First-principles data

Crystal  Case  Theory  Remark  Thermochemical threshold at 0 K [eV]
the gas-phase ion-pair formation e⁻ + MgCpH → MgCp⁺ + H⁻ + e⁻  -  r2SCAN-D4//ωB97X-D3(BJ)  not checked against measurements  8.84
gas-phase dissociative electron attachment e⁻ + MoCpCl(CO)3 → MoCp(CO)3 + Cl⁻  -  r2SCAN-D4//ωB97X-D3(BJ)  not checked against measurements  -0.48
gas-phase dissociative ionization e⁻ + YH(OMe)2 → Y(OMe)2⁺ + H + 2 e⁻  -  PBE0-D3(BJ)//ωB97X-D3(BJ)  not checked against measurements  8.22
gas-phase ion-pair formation e⁻ + Ru(allyl)(cod) → Ru(cod)⁺ + allyl⁻ + e⁻  cod: 1,5-cyclooctadiene  B2GP-PLYP-D3(BJ)//ωB97X-D3(BJ)  not checked against measurements  8.64